{"formula": "Cs2Hg2Br2I3Cl", "sg": "Pm", "case": "+0.8% uniaxial strain along [001]", "xc": "RS-DDH", "calculated min. direct gap [eV]": 4.098}